Computed values

When MgZnO2 (Pmc21) with Mo on 6.25% of the Zn sites (1.3×10²¹ cm⁻³) (ordered alloy, periodic array of neutral dopants, at the undoped r2SCAN lattice, third-lowest competing form, site symmetry m) is calculated with r2SCAN (remark: not checked against measurements), the ΔE relative to the preferred form with site symmetry 1 is 0.29 eV, the average Mo nearest-neighbor distance is 2.038 angstrom, the smallest interatomic separation between Mo and its nearest neighbors (NN) is 1.970 angstrom, the maximum nearest-neighbor (NN) distance d_max of Mo is 2.154 angstrom, the displacement of the Mo atom from its ideal lattice site is 0.35 angstrom and the M_tot per dopant is 1.03 μ_B.